Computed values

With r2SCAN+rVV10, we obtain for Mg5SiP2 (Cc) a volume of 21.6 Å³ per atom.

With r²SCAN, we obtain for PbBr2 (Fm-3m) a shear modulus of 10 GPa and a Young's modulus of 28 GPa.